lead at the Σ9 (221)[11̄0] symmetric tilt grain boundary in fcc aluminum, solute coverage of one atom per 0.96 nm² | r2SCAN meta-GGA (remark: not checked against measurements) | free-surface segregation energy from a substitutional site in bulk Al (negative if bound) (solute at its most stable site on either fracture surface): -2.33 eV